Simulation summary

r2SCAN+SOC run on Sr₂CaTaO₆ (space group P2₁/c), barium at the calcium position (Ba_{Ca}), 1 of 4 replaced (remark: doubtful: it includes the strain energy of another functional's geometry) finished: substitution energy = 1.53 eV